With PBE, we obtain for Pd2CoNiSn2Si2 [Pm] a formation energy of -0.28 eV atom⁻¹.